At the r2SCAN+rVV10 on r2SCAN geometries level, the recoil ejection of HfS from the surface of monoclinic HfO2(-111), initially bare, with O replaced by S at 6.9 per nm² (whole-group outward normal kick of HfS (shared ligands counted), surface bonds 4 Hf-S + 1 S-Hf, Hf depth 1.21 Å below the highest atom, 1.31 nm² cell at 0 K) (remark: not checked against measurements) shows a frozen-atom removal energy (to take neutral HfS far away with every atom frozen) of 13.38 eV.